Computed values

Task: estimate the optB86b-vdW on r²SCAN geometries result for solute Fe atoms in cubic RuAl [#221] (rich limits set by the pure elements or spontaneous vacancies, ignoring other compounds) (remark: the same calculation in r2SCAN missed its lab check; this route is in doubt).
Answer: equilibrium activation energy of diffusion by Ru vacancies, from its most stable site (Ru-rich) 4.39 eV, equilibrium activation energy of diffusion by Al vacancies, from its most stable site (Ru-rich) 6.24 eV, equilibrium activation energy of diffusion by Ru vacancies, from its most stable site (Al-rich) 2.64 eV and equilibrium activation energy of diffusion by Al vacancies, from its most stable site (Al-rich) 9.51 eV